Computed values

HSE12s run on NbMnAs(101̄0) surface in P6̄2m, 22.3-Å-thick slab (remark: not the ground state) finished: mean density of states in a window of roughly ±0.2 eV centred on EF = 0.334 states/eV per atom, DOS spin polarization near EF = 10.31 %, maximum site-projected spin moment = 4.176 μ_B
DFT-HSE06 run on In3Ga2Sn2 in C2/m (remark: doubtful) finished: mean density of states in a window of roughly ±0.2 eV centred on EF = 0.381 states/eV per atom
DFT-PBEsol run on IrRhZnGa in F-43m, (110) surface, 8.5 Å film (remark: doubtful) finished: mean density of states in a window of roughly ±0.2 eV centred on EF = 0.556 states/eV per atom
DFT-PBEsol run on PdGaF₆(010) surface in P1̄, 7.5-Å-thick slab finished: mean density of states in a window of roughly ±0.2 eV centred on EF = 0.665 states/eV per atom
DFT-PBEsol run on YNi2Ga in R-3m, (11-20) surface, 12.3 Å film finished: mean density of states in a window of roughly ±0.2 eV centred on EF = 0.705 states/eV per atom
DFT-PBEsol run on Hf₅TaFe₄(110) surface in P4/mmm, 6.6-Å-thick slab finished: mean density of states in a window of roughly ±0.2 eV centred on EF = 1.074 states/eV per atom, DOS spin polarization near EF = -31.63 %, maximum site-projected spin moment = 0.958 μ_B
TM run on HfZr2NbN4 in R3m finished: mean density of states in a window of roughly ±0.2 eV centred on EF = 0.367 states/eV per atom
DFT-PBEsol run on ZrMoSi(010) surface in Pnma, 3.5-Å-thick slab finished: mean density of states in a window of roughly ±0.2 eV centred on EF = 0.817 states/eV per atom
DFT-HSE06 run on IrPt(100) surface in P4/nmm, 9.6-Å-thick slab finished: mean density of states in a window of roughly ±0.2 eV centred on EF = 0.867 states/eV per atom
r²SCAN+D3(BJ) run on NbMoS₂Se₂ in Cm finished: mean density of states in a window of roughly ±0.2 eV centred on EF = 0.514 states/eV per atom
DFT-r2SCAN run on MnFe₂Ni₃(100) surface in P4/nmm, 5.2-Å-thick slab finished: mean density of states in a window of roughly ±0.2 eV centred on EF = 0.701 states/eV per atom, DOS spin polarization near EF = -57.83 %, maximum site-projected spin moment = 4.160 μ_B
DFT-PBEsol run on Al, (001) film, about 12 Å thick finished: mean density of states in a window of roughly ±0.2 eV centred on EF = 0.438 states/eV per atom
DFT-HSE06 run on La₂Pd₆Al(101̄0) surface in P3̄m1, 19.8-Å-thick slab finished: mean density of states in a window of roughly ±0.2 eV centred on EF = 0.285 states/eV per atom
DFT-r2SCAN run on Sc5CN4 in I4/m, (001) surface, 4.5 Å film finished: mean density of states in a window of roughly ±0.2 eV centred on EF = 0.421 states/eV per atom
DFT-PBEsol run on FeAu₄(001) surface in I4/mmm, 9.9-Å-thick slab finished: mean density of states in a window of roughly ±0.2 eV centred on EF = 0.506 states/eV per atom, DOS spin polarization near EF = -39.84 %, maximum site-projected spin moment = 2.960 μ_B
r²SCAN+SOC run on Pt₈Te in I4/mmm finished: mean density of states in a window of roughly ±0.2 eV centred on EF = 0.928 states/eV per atom
HISS run on Ti₆CSb₂(101) surface in Fm3̄m, 9.6-Å-thick slab finished: mean density of states in a window of roughly ±0.2 eV centred on EF = 0.672 states/eV per atom
DFT-r2SCAN run on Mg2Sc3Cu in P4/mmm, (110) surface, 6.9 Å film (remark: doubtful) finished: mean density of states in a window of roughly ±0.2 eV centred on EF = 1.075 states/eV per atom
DFT-PBEsol run on HfCrP in P6̄2m finished: mean density of states in a window of roughly ±0.2 eV centred on EF = 0.591 states/eV per atom, G_VRH = 131.2 GPa, Hill-averaged Young's modulus = 327.2 GPa, second-order elastic constant C11 = 368.0 GPa, second-order elastic constant C12 = 137.1 GPa, second-order elastic constant C13 = 145.3 GPa
DFT-HSE06 run on ScRu₄Sn₆(100) surface in I4̄2m, 10.2-Å-thick slab finished: mean density of states in a window of roughly ±0.2 eV centred on EF = 0.408 states/eV per atom
HISS+SOC run on LaAgPb(112̄0) surface in P6₃mc, 9.7-Å-thick slab finished: mean density of states in a window of roughly ±0.2 eV centred on EF = 0.143 states/eV per atom
mBEEF run on BaRhPdSb₂, slab cut parallel to the (100) plane, slab thickness of about 9 Å, surface indexed in the ordered cell finished: mean density of states in a window of roughly ±0.2 eV centred on EF = 0.660 states/eV per atom
DFT-r2SCAN run on Hf₂Se₃ in C2/c finished: mean density of states in a window of roughly ±0.2 eV centred on EF = 0.428 states/eV per atom
DFT-r2SCAN run on Co₅InAl₄(101) surface in P4/mmm, 11.1-Å-thick slab (remark: doubtful) finished: mean density of states in a window of roughly ±0.2 eV centred on EF = 0.329 states/eV per atom, DOS spin polarization near EF = 12.73 %, maximum site-projected spin moment = 1.933 μ_B
r²SCAN+SOC run on TaGa₂Al in I4/mmm finished: mean density of states in a window of roughly ±0.2 eV centred on EF = 0.144 states/eV per atom
DFT-HSE06 run on Ti₄VGe₃(101) surface in I4/mcm, 11.1-Å-thick slab finished: mean density of states in a window of roughly ±0.2 eV centred on EF = 0.464 states/eV per atom
r²SCAN+D3(BJ) run on ScHCl in R-3m, sheet, 3 layers finished: mean density of states in a window of roughly ±0.2 eV centred on EF = 0.197 states/eV per atom
BLYP run on PtCu₃(0001) surface in P6₃/mmc, 6.3-Å-thick slab finished: mean density of states in a window of roughly ±0.2 eV centred on EF = 0.370 states/eV per atom
mTASK run on CaIn₂Ga₂(100) surface in I4/mmm, 9.1-Å-thick slab finished: mean density of states in a window of roughly ±0.2 eV centred on EF = 0.408 states/eV per atom
TM run on V₄WRu in Cmmm finished: mean density of states in a window of roughly ±0.2 eV centred on EF = 0.506 states/eV per atom
DFT-HSE06 run on WAgCu in I4mm finished: mean density of states in a window of roughly ±0.2 eV centred on EF = 0.470 states/eV per atom, average vF = 5.862 10⁵ m/s
DFT-HSE06 run on Fe7Co in P-6m2, (11-20) surface, 3.6 Å film (remark: doubtful: the cells may differ in a second way, such as a distortion that only some of them made, so their differences needn't come from the stated change) finished: mean density of states in a window of roughly ±0.2 eV centred on EF = 0.268 states/eV per atom, DOS spin polarization near EF = 6.27 %, maximum site-projected spin moment = 3.319 μ_B